DFT results

| formula | space group | system | theory | remark | specific surface energy [J/m²] | observed |
|---|---|---|---|---|---|---|
| PdAu3 | P63/mmc | (0001) surface, 9.4 Å film | DFT (PBEsol) | - | 1.17 | - |
| Ru5Si4Ta | P4/mmm, #123 | (101) slab, thickness t = 8.6 Å | MACE-MPA-0 (machine-learned potential) | - | 2.56 | - |
| CoFe3 | P4/nmm, #129 | (100) slab, thickness t = 8.4 Å | DFT (PBEsol) | - | 3.03 | - |
| Al6NbTi5 | Immm, #71 | (001) slab, thickness t = 11.9 Å | DFT (r2SCAN) | - | 1.75 | - |
| CdS2Te3Zn4 | Cm, #8 | (010) slab, thickness t = 6.2 Å | HISS | doubtful: it includes the strain energy of another functional's geometry | 0.36 | - |
| AuC2Ti4Zn | P-6m2, #187 | (11-20) slab, thickness t = 6.1 Å | DFT (r2SCAN) | - | 2.12 | - |
| Rh3W | P63/mmc, #194 | (10-10) slab, thickness t = 9.4 Å | r2SCAN+SOC | doubtful: it includes the strain energy of another functional's geometry | 2.62 | - |
| AgCu3 | P4/mmm, #123 | (110) slab, thickness t = 9.5 Å | hybrid DFT (HSE06) | doubtful: it includes the strain energy of another functional's geometry | 1.14 | - |
| beryllium diphosphide (BeP2) | P41212, #92 | (001) slab, thickness t = 17.0 Å | DFT (LDA) | doubtful: it includes the strain energy of another functional's geometry | 0.96 | - |
| monoclinic zirconia | P21/c, #14 | (110) slab, thickness t = 7.3 Å | rigid-ion Morse (force field) | - | 2.35 | ZrO2 (monoclinic, P21/c): mean surface energy 3.4 J/m² (surface enthalpy, anhydrous surface, averaged over facets, calorimetry on nanoparticles) |
| SrTeO4 | Pbcn | (100) surface, 8.4 Å film | DFT (LDA) | doubtful: it includes the strain energy of another functional's geometry | 0.98 | - |
| Ce2O2S | P-3m1, #164 | (10-11) slab, thickness t = 12.1 Å | PBEsol+SOC | - | 1.34 | - |
| Mg2Si | Fm-3m | (311) surface, 5.7 Å film | N12 | - | 1.28 | - |
| Al3PtRu2 | P4/mmm, #123 | (101) slab, thickness t = 8.6 Å | DFT (r2SCAN) | - | 2.59 | - |
| GdPd2Si | Pnma | (100) surface, 7.3 Å film | MACE-MPA-0 (machine-learned potential) | - | 1.45 | - |
| Hg2As3Br | C2/c | (110) surface, 12.1 Å film | r2SCAN+D3(BJ) | doubtful: it includes the strain energy of another functional's geometry | 0.40 | - |
| MgSe4SiTl2 | I-42m, #121 | (100) slab, thickness t = 11.9 Å | PET-MAD-S 1.6 (machine-learned potential) | - | 0.21 | - |
| AuV | P21/m, #11 | (100) slab, thickness t = 5.5 Å | DFT (PBEsol) | - | 1.53 | - |
| CdSn2Te3 | I4/mmm, #139 | (100) slab, thickness t = 8.8 Å | r2SCAN+SOC | doubtful: it includes the strain energy of another functional's geometry | 0.17 | - |
| FeMn2Ni | I-4m2, #119 | (100) slab, thickness t = 5.2 Å | DFT (r2SCAN) | doubtful | 1.67 | - |
| In3GaAs2Sb2 | C2/m | (100) surface, 6.7 Å film | DFT (r2SCAN) | doubtful: it includes the strain energy of another functional's geometry | 0.66 | - |
| La2MgY | P4mm, #99 | (110) slab, thickness t = 5.2 Å | HISS | doubtful: it includes the strain energy of another functional's geometry | 0.78 | - |
| Ta5W3 | P4/mmm, #123 | (110) slab, thickness t = 11.4 Å | hybrid DFT (HSE06) | doubtful: it includes the strain energy of another functional's geometry | 2.97 | - |
| barium titanate (BaTiO3) | C2/c, #15 | (001) slab, thickness t = 5.9 Å | PBEsol+U | doubtful: it includes the strain energy of another functional's geometry | 0.50 | - |